Calculated properties

Formula & Space group & observed & Functional & Remark & Result \\
\hline
α-VO(SO₄) & - & - & r²SCAN+U & the magnetic order is undecided & net spin moment 0.1 μB/atom \\
Na8Sr3MgNi4F24 & P1 & - & r²SCAN & - & cell volume per atom 13 Å³ per atom \\
RbAlGe₂O₆ & Cmcm & - & HSE06 & - & calculated direct gap E_g^dir 6.33 eV \\
MgAl₂O₄ & Pmma & MgAl2O4 (Fd-3m): Young's modulus 273 GPa (ceramic); MgAl2O4 (cubic, Fd-3m): shear modulus 108.5 GPa & r²SCAN & - & shear modulus G 120 GPa; Young's modulus of elasticity 298 GPa \\
Cs3Fe2Cl9 & P-3m1 & - & r²SCAN+U+rVV10 fit to orders & - & spin-wave bandwidth (total-energy mapping method) 21 meV; Curie–Weiss temperature Θ_CW from exchange parameters fitted to magnetic orderings -278 K; magnon velocity from energy mapping 9.0 km/s \\
Na₃Tl₂Bi₃ & Cmcm & - & r²SCAN+rVV10 & - & net spin moment 0.0 μB/atom \\
Na3Mn2SbO6 & C2/m & - & Slack's formula on r²SCAN+U's elastic constants & - & Slack-model lattice thermal conductivity κ_L at 300 K 8.7 W/(m·K) \\
Li₃InO₃ & P3̄1c & - & HSE06 & - & calculated energy gap 4.7 eV \\
LiNiFe₄O₈ & C2/m & - & r²SCAN+U & - & largest atom-resolved magnetic moment 3.92 μB; saturation magnetization 0.08 T; energy advantage of parallel spin alignment over the best alternative arrangement -198 meV per magnetic atom \\
CaLaCrO₄ & Aem2 & - & r²SCAN & - & ρ 5.50 g/cm^3; energy relative to the most stable decomposition products 39 meV atom⁻¹; cohesive energy per atom 6.14 eV/atom \\
MgAgGe & P4/nmm & - & PBE & - & cell volume per atom 19 Å³ per atom \\
SrCaN₂ & C2/m & - & r²SCAN & - & net spin moment 0.0 μB/atom \\
Rb₂LiInF₆ & Fm3̄m & - & r²SCAN & - & cell volume per atom 15 Å³ per atom \\
scheelite-type KIO₄ & - & - & HSE06 & - & calculated direct gap E_g^dir 4.43 eV \\
cubic PbTiO₃ & Pm3̄m & - & r²SCANh & - & net spin moment 0.0 μB/atom \\
CsSrFe4As4 & P4/mmm & - & r²SCAN & - & net spin moment 0.0 μB/atom \\